La-Rh compound LaRh (space group No. 63) / r²SCAN / ΔHf: -0.77 eV/atom; vs experimental value: formation enthalpy -113 kJ/mol (298 K, high temperature calorimetry)
sodium lithium gallium telluride NaLiGa2Te4 (space group No. 82) / r2SCAN+rVV10 / mass density: 4.45 g/cm³ / decomposition energy (negative if stable): 31 meV/atom / atomization energy per atom: 3.04 eV/atom